AgAuZn2 (space group Fm-3m), (111) surface by r2SCAN -> surface energy 1.04 J/m²
BaCa7F48Te8 (001) (space group I4mm) by r2SCAN -> surface energy 0.17 J/m²